Simulation summary

According to r2SCAN+rVV10, the etch step (*O)3SiF + H2(g) → (*O)2SiHF + *OH (H2 breaking the Si-O back bond) on SiO2 (amorphous, OH surface density 4.1/nm²) (at the Si that starts bonded to F at 1.58, O at 1.60, O at 1.61 and O at 1.63 Å, whose 1.63 Å bond breaks, 1.45 nm² cell) (remark: one patch of a glass that a learned potential made; one site of one small amorphous model; the reference surface relaxed to a lower form; the surface is metastable, as it has a lower form) has a length of the new Si-H bond in the product of 1.46 Å and a length of the new O-H bond in the product of 0.97 Å.

At the r2SCAN+rVV10 level, the etch step (*Si)GeH2Cl + HF(g) + H2O(g) → *SiH + GeH2ClF(g) + H2O(g) (HF breaking the last Ge-Si back bond, with H2O as the proton's relay) on (111) surface of silicon with one H atop every top-layer Si atom (1.15 nm² cell) shows a length of the new Si-H bond in the product of 1.50 Å.

At the r2SCAN+rVV10 level, the etch step (*Si)SiF3 + HF(g) → *SiH + SiF4(g) (HF breaking the last Si-Si back bond; once the site has reacted with 2 HF) on H-terminated Si0.5Ge0.5(100)-(2×1) surface with one H per dimer atom (at a site where one Si atom starts bonded to F at 1.58, F at 1.59, F at 1.59, Si at 2.33 Å, 1.22 nm² cell) (remark: one random arrangement of the alloy) shows a length of the new Si-H bond in the product of 1.49 Å.